We ran harmonic transition-state theory on RPBE//rev-vdW-DF2 on F transfer from Al(N(CH₃)₂)2F* to the Al/Ru-terminated RuAl(110) surface to give Al(N(CH₃)₂)2* and F* and found that its lg(k_fwd/s⁻¹) at 200 °C is 1.0, its lg(k_fwd/s⁻¹) at 300 °C is 3.2, its lg(k_fwd/s⁻¹) at 400 °C is 4.8, its log10 kb (s⁻¹ per site, unit coverages) at 300 °C is 13.1 and its log10 of the reaction probability per gas-surface collision at 300 °C is -6.6.